Computed values

We ran r²SCAN on intermetallic Mo3Al (Pm-3n, no. 223) (Cr3Si-type, (011)[100] shear, other stress components relaxed) and found that its d(Mo–Al) of the most stretched bond at shear strain γ = 0% is 2.765 Å, its d(Mo–Al) of the most stretched bond at shear strain γ = 1.4% is 2.774 Å, its d(Mo–Al) of the most stretched bond at shear strain γ = 3.5% is 2.789 Å, its d(Mo–Al) of the most stretched bond at shear strain γ = 7% is 2.816 Å, its d(Mo–Al) of the most stretched bond at shear strain γ = 10.5% is 2.844 Å and its d(Mo–Al) of the most stretched bond at shear strain γ = 14% is 2.875 Å.